Calculated properties

compound  space group  method  result
Ba2Ge2Te5  Pna21, #33  r²SCAN+rVV10  heat of formation -1.03 eV per atom
Zr3BiN  Cmcm  DFT (r2SCAN)  net spin moment 0.00 μB/atom